First-principles data

When half-Heusler LiZnAs in F-43m (at 4 GPa) is calculated with PET-MAD-S 1.6+D3(BJ) (machine-learned potential), the mean phonon thermal conductivity κph at a temperature of 300 K is 11.76 W m-1 K-1 and the average lattice thermal conductivity of the isotopically pure crystal at 300 K is 12.08 W m-1 K-1.

When Br2CsRb in #123 is calculated with GGA-PBEsol, the Hill shear modulus is 6.16 GPa, the E_VRH is 15.98 GPa, the largest normal-mode wavenumber at the simulation cell's Brillouin-zone center is 90.03 cm⁻¹, the energy relative to the composition-weighted average of RbBr and CsBr in their Fm-3m forms is 9.256 meV per atom, the Poisson's ratio (Voigt–Reuss–Hill average) is 0.297 and the longitudinal acoustic velocity (polycrystalline average) is 2.432 km s⁻¹.